Within GGA-PBE, the (010) face of alpha-PbO2-type titanium dioxide (8.2 Å film) is found to have an EA of 4.48 eV. Experiment gives TiO2 (rutile, P42/mnm) an electron affinity of 4 eV (single crystal, vacuum-reduced n-type, derived using Au work function 4.9 eV, Au Schottky barrier height).
Within GGA-PBEsol, the (100) face of monoclinic TaNO in C2/m, #12 (18.7 Å film) is found to have an EA of 4.67 eV.
A 2D slab of monoclinic Ge$_{2}$Sb$_{4}$SeTe$_{7}$ in Cm, #8 (1 layer) was studied in HSE (remark: doubtful), where its EA equals 4.01 eV.
Within GGA-PBEsol, a 2D slab of alpha-bismuth telluride (1 layer) is found to have an EA of 4.50 eV. As measured, Bi2Te3 (R-3m) has an electron affinity of 5.2 eV.
Within r2SCAN+D3(BJ)-ATM, the (10-10) surface of NaBaP in P-62m (6.8 Å film) is found to have an EA of 1.77 eV.
The (001) face of stishovite (silica) (4.0 Å film) was studied in PBE+D3(BJ), where its EA equals 5.01 eV. In experiments on SiO2 (amorphous), the electron affinity is 0.9 eV (298 K).
Within GGA-PBEsol, the (11-20) face of trigonal Al$_{2}$GaP$_{2}$As in P3m1, #156 (3.9 Å film) is found to have an EA of 3.83 eV.
The (100) surface of Y2Si3N4O3 in P-421m (3.8 Å film) was studied in GGA-PBEsol, where its EA equals 2.50 eV.
The (11-20) surface of AlBN2 in P3m1 (5.7 Å film) was studied in PW91, where its EA equals 2.75 eV.
A 2D slab of hexagonal indium monotelluride in P-6m2, #187 (2 layers) was studied in PBE+D3(BJ), where its EA equals 4.06 eV.
Within HSE06@PBE, the (110) face of tetragonal RbInS$_{2}$ in I-42d, #122 (7.8 Å film) is found to have an EA of 2.47 eV.
Within GGA-PBEsol, the (110) face of monoclinic silicon in C2/m, #12 (6.5 Å film, hydrogen-capped) is found to have an EA of 3.12 eV.